First-principles data

| Crystal | Space group | Functional | Result |
|---|---|---|---|
| Zn2PtSc | Fm-3m, No. 225 | r2SCAN meta-GGA | per-atom electron population of the occupied Sc(3d) states 2.3; scandium 3d band centre (filled states only, Fermi level at zero) -2.14 eV; per-atom electron population of the occupied Pt(5d) states 9.2; platinum 5d band centre (filled states only, Fermi level at zero) -3.43 eV; per-atom electron population of the occupied Zn(3d) states 9.9; zinc 3d band centre (filled states only, Fermi level at zero) -7.41 eV |
| Ir5MoTi4 | P4/mmm, No. 123 | r2SCAN meta-GGA | per-atom electron population of the occupied Ti(3d) states 2.8; titanium 3d band centre (filled states only, Fermi level at zero) -2.77 eV; per-atom electron population of the occupied Mo(4d) states 5.2; molybdenum 4d band centre (filled states only, Fermi level at zero) -3.00 eV; per-atom electron population of the occupied Ir(5d) states 7.9; iridium 5d band centre (filled states only, Fermi level at zero) -3.56 eV |
| In2ZnTe2S2 | P1, No. 1 | r²SCAN+rVV10 | per-atom electron population of the occupied Zn(3d) states 10; band center ε_3d − E_VBM of occupied Zn states -6.72 eV; per-atom electron population of the occupied In(5s) states 1.0; band center ε_5s − E_VBM of occupied In states -6.20 eV; per-atom electron population of the occupied In(5p) states 1.6; per-atom electron population of the occupied Te(5s) states 1.8 |
| Al2SrGe2O8 | C2/c, No. 15 | r2SCAN meta-GGA | per-atom electron population of the occupied O(2p) states 5.2; band center ε_2p − E_VBM of occupied O states -1.91 eV |
| AlFe5Si4 | P4/mmm, No. 123 | r2SCAN meta-GGA | per-atom electron population of the occupied Fe(3d) states 7.2; iron 3d band centre (filled states only, Fermi level at zero) -1.92 eV; per-atom electron population of the occupied Al(3p) states 2.3; aluminum 3p band centre (filled states only, Fermi level at zero) -4.35 eV; per-atom electron population of the occupied Si(3p) states 2.8; silicon 3p band centre (filled states only, Fermi level at zero) -5.51 eV |
| Rh6MnTi5 | P2/m, No. 10 | r2SCAN meta-GGA | per-atom electron population of the occupied Ti(3d) states 2.7; titanium 3d band centre (filled states only, Fermi level at zero) -2.78 eV; per-atom electron population of the occupied Mn(3d) states 5.4; manganese 3d band centre (filled states only, Fermi level at zero) -3.31 eV; per-atom electron population of the occupied Rh(4d) states 8.3; rhodium 4d band centre (filled states only, Fermi level at zero) -3.44 eV |
| MgTlNaI4 | P21/m, No. 11 | r²SCAN+rVV10 | per-atom electron population of the occupied Tl(6s) states 2.0; band center ε_6s − E_VBM of occupied Tl states -3.91 eV; per-atom electron population of the occupied Tl(6p) states 0.9; per-atom electron population of the occupied I(5p) states 5.6; band center ε_5p − E_VBM of occupied I states -1.28 eV |
| Sc4PdCu2Al | R-3m | r2SCAN meta-GGA | per-atom electron population of the occupied Sc(3d) states 1.9; scandium 3d band centre (filled states only, Fermi level at zero) -1.96 eV; per-atom electron population of the occupied Pd(4d) states 9.3; palladium 4d band centre (filled states only, Fermi level at zero) -3.84 eV; per-atom electron population of the occupied Cu(3d) states 9.7; copper 3d band centre (filled states only, Fermi level at zero) -3.24 eV |
| Sn3O4 | P42/mbc, No. 135 | r2SCAN meta-GGA | per-atom electron population of the occupied Sn(5s) states 1.3; band center ε_5s − E_VBM of occupied Sn states -5.05 eV; per-atom electron population of the occupied Sn(5p) states 1.1; band center ε_5p − E_VBM of occupied Sn states -3.98 eV; per-atom electron population of the occupied O(2p) states 5.0; band center ε_2p − E_VBM of occupied O states -4.11 eV |
| CoVHf | Imma, No. 74 | r2SCAN meta-GGA | per-atom electron population of the occupied Hf(5d) states 3.2; hafnium 5d band centre (filled states only, Fermi level at zero) -2.18 eV; per-atom electron population of the occupied V(3d) states 4.0; vanadium 3d band centre (filled states only, Fermi level at zero) -1.78 eV; per-atom electron population of the occupied Co(3d) states 7.8; cobalt 3d band centre (filled states only, Fermi level at zero) -2.13 eV |
| Co2ErB2 | I4/mmm, No. 139 | r2SCAN meta-GGA | per-atom electron population of the occupied Er(5d) states 2.1; erbium 5d band centre (filled states only, Fermi level at zero) -3.46 eV; per-atom electron population of the occupied Co(3d) states 7.8; cobalt 3d band centre (filled states only, Fermi level at zero) -2.41 eV; per-atom electron population of the occupied B(2p) states 2.6; boron 2p band centre (filled states only, Fermi level at zero) -3.59 eV |
| Bi6SnTe10 | R-3m | r²SCAN+rVV10 | per-atom electron population of the occupied Bi(6s) states 2.0; band center ε_6s − E_VBM of occupied Bi states -10.94 eV; per-atom electron population of the occupied Bi(6p) states 2.6; per-atom electron population of the occupied Sn(5s) states 1.9; band center ε_5s − E_VBM of occupied Sn states -5.94 eV; per-atom electron population of the occupied Sn(5p) states 1.9 |
| InGeF3 | P21, No. 4 | r²SCAN+rVV10 | per-atom electron population of the occupied In(5s) states 1.8; band center ε_5s − E_VBM of occupied In states -1.88 eV; per-atom electron population of the occupied In(5p) states 0.6; band center ε_5p − E_VBM of occupied In states -3.86 eV; per-atom electron population of the occupied Ge(4s) states 1.4; band center ε_4s − E_VBM of occupied Ge states -5.08 eV |
| La8RhPt2 | C2/m | r2SCAN meta-GGA | per-atom electron population of the occupied La(5d) states 2.2; lanthanum 5d band centre (filled states only, Fermi level at zero) -1.50 eV; per-atom electron population of the occupied La(4f) states 0.1; lanthanum 4f band centre (filled states only, Fermi level at zero) -1.76 eV; per-atom electron population of the occupied Rh(4d) states 8.3; rhodium 4d band centre (filled states only, Fermi level at zero) -2.89 eV |
| Ir4ScSr2Ge3 | P-4m2, No. 115 | r2SCAN meta-GGA | per-atom electron population of the occupied Sc(3d) states 1.8; scandium 3d band centre (filled states only, Fermi level at zero) -2.70 eV; per-atom electron population of the occupied Ir(5d) states 8.3; iridium 5d band centre (filled states only, Fermi level at zero) -2.81 eV; per-atom electron population of the occupied Ge(4s) states 1.5; germanium 4s band centre (filled states only, Fermi level at zero) -9.45 eV |
| Pd3CuNa4O8 | C2/m, No. 12 | r²SCAN+U | per-atom electron population of the occupied Cu(3d) states 9.2; band center ε_3d − E_VBM of occupied Cu states -4.13 eV; per-atom electron population of the occupied Pd(4d) states 8.1; band center ε_4d − E_VBM of occupied Pd states -3.36 eV; per-atom electron population of the occupied O(2p) states 5.0; band center ε_2p − E_VBM of occupied O states -3.39 eV |
| NiPbTeO6 | P-31c, No. 163 | r²SCAN+U | per-atom electron population of the occupied Te(5s) states 0.7; band center ε_5s − E_VBM of occupied Te states -9.65 eV; per-atom electron population of the occupied Te(5p) states 1.2; band center ε_5p − E_VBM of occupied Te states -5.38 eV; per-atom electron population of the occupied O(2p) states 5.0; band center ε_2p − E_VBM of occupied O states -2.56 eV |
| InSc2Te4 | Cmcm, No. 63 | r²SCAN+rVV10 | per-atom electron population of the occupied Sc(3d) states 1.7; scandium 3d band centre (filled states only, Fermi level at zero) -2.52 eV; per-atom electron population of the occupied In(5s) states 1.5; indium 5s band centre (filled states only, Fermi level at zero) -4.24 eV; per-atom electron population of the occupied In(5p) states 1.4; per-atom electron population of the occupied Te(5s) states 1.7 |
| GaCo3Sc4 | P4/mmm, No. 123 | r2SCAN meta-GGA | per-atom electron population of the occupied Sc(3d) states 1.9; scandium 3d band centre (filled states only, Fermi level at zero) -1.77 eV; per-atom electron population of the occupied Co(3d) states 7.8; cobalt 3d band centre (filled states only, Fermi level at zero) -1.97 eV; per-atom electron population of the occupied Ga(4s) states 1.3; gallium 4s band centre (filled states only, Fermi level at zero) -6.62 eV |
| Ti4LaCa3O12 | Pm, No. 6 | r²SCAN+U | per-atom electron population of the occupied La(5d) states 1.2; lanthanum 5d band centre (filled states only, Fermi level at zero) -5.94 eV; per-atom electron population of the occupied La(4f) states 0.2; lanthanum 4f band centre (filled states only, Fermi level at zero) -4.81 eV; per-atom electron population of the occupied Ti(3d) states 2.0; titanium 3d band centre (filled states only, Fermi level at zero) -5.94 eV |
| C15H14N3O2Pd | P-1, No. 2 | r²SCAN+rVV10 | per-atom electron population of the occupied C(2p) states 2.7; band center ε_2p − E_VBM of occupied C states -5.60 eV; per-atom electron population of the occupied O(2p) states 4.3; band center ε_2p − E_VBM of occupied O states -5.70 eV |
| CsAgCu2I4 | I222 | r²SCAN+rVV10 | per-atom electron population of the occupied Cs(5p) states 6.0; band center ε_5p − E_VBM of occupied Cs states -8.06 eV; per-atom electron population of the occupied Ag(4d) states 9.9; band center ε_4d − E_VBM of occupied Ag states -3.11 eV; per-atom electron population of the occupied Cu(3d) states 9.8; band center ε_3d − E_VBM of occupied Cu states -1.29 eV |
| Al2Ge2O7 | P21/c, No. 14 | r2SCAN meta-GGA | per-atom electron population of the occupied Al(3p) states 0.6; band center ε_3p − E_VBM of occupied Al states -3.73 eV; per-atom electron population of the occupied Ge(4s) states 0.5; band center ε_4s − E_VBM of occupied Ge states -7.63 eV; per-atom electron population of the occupied Ge(4p) states 1.0; band center ε_4p − E_VBM of occupied Ge states -4.37 eV |
| Y3Zn3Si2 | Cmcm | r2SCAN meta-GGA | per-atom electron population of the occupied Y(4d) states 2.3; yttrium 4d band centre (filled states only, Fermi level at zero) -2.00 eV; per-atom electron population of the occupied Zn(3d) states 9.9; zinc 3d band centre (filled states only, Fermi level at zero) -7.45 eV; per-atom electron population of the occupied Si(3p) states 3.6; silicon 3p band centre (filled states only, Fermi level at zero) -2.66 eV |
| Ga2Cu9Sc3 | Immm, No. 71 | r2SCAN meta-GGA | per-atom electron population of the occupied Sc(3d) states 1.9; scandium 3d band centre (filled states only, Fermi level at zero) -2.11 eV; per-atom electron population of the occupied Cu(3d) states 9.7; copper 3d band centre (filled states only, Fermi level at zero) -3.29 eV; per-atom electron population of the occupied Ga(4s) states 1.3; gallium 4s band centre (filled states only, Fermi level at zero) -6.89 eV |
| AlK3As2 | P-1, No. 2 | r²SCAN+rVV10 | per-atom electron population of the occupied K(3p) states 6.0; band center ε_3p − E_VBM of occupied K states -14.80 eV; per-atom electron population of the occupied Al(3p) states 1.9; per-atom electron population of the occupied As(4s) states 1.6; band center ε_4s − E_VBM of occupied As states -9.73 eV; per-atom electron population of the occupied As(4p) states 4.4 |
| Ni12Tb2P7 | P-6, No. 174 | r2SCAN meta-GGA | per-atom electron population of the occupied Tb(5d) states 2.6; terbium 5d band centre (filled states only, Fermi level at zero) -3.65 eV; per-atom electron population of the occupied Ni(3d) states 8.8; nickel 3d band centre (filled states only, Fermi level at zero) -2.45 eV; per-atom electron population of the occupied P(3p) states 3.8; phosphorus 3p band centre (filled states only, Fermi level at zero) -5.37 eV |
| Nb2Hf | I4/mmm, No. 139 | r2SCAN meta-GGA | per-atom electron population of the occupied Hf(5d) states 2.9; hafnium 5d band centre (filled states only, Fermi level at zero) -1.57 eV; per-atom electron population of the occupied Nb(4d) states 4.3; niobium 4d band centre (filled states only, Fermi level at zero) -1.60 eV |
| C11H21AlO6 | P-1, No. 2 | r²SCAN+rVV10 | per-atom electron population of the occupied O(2p) states 4.4; band center ε_2p − E_VBM of occupied O states -4.50 eV |
| Sn2PdBa8 | C2/m, No. 12 | r2SCAN meta-GGA | per-atom electron population of the occupied Sn(5p) states 4.3; tin 5p band centre (filled states only, Fermi level at zero) -1.46 eV |
| YbRbSiS4 | P212121, No. 19 | r²SCAN+rVV10 | per-atom electron population of the occupied S(3p) states 4.7; band center ε_3p − E_VBM of occupied S states -1.87 eV |
| RhRu3La8 | Cm, No. 8 | r2SCAN meta-GGA | per-atom electron population of the occupied La(5d) states 2.0; lanthanum 5d band centre (filled states only, Fermi level at zero) -1.82 eV; per-atom electron population of the occupied La(4f) states 0.2; lanthanum 4f band centre (filled states only, Fermi level at zero) -1.95 eV; per-atom electron population of the occupied Ru(4d) states 7.4; ruthenium 4d band centre (filled states only, Fermi level at zero) -2.40 eV |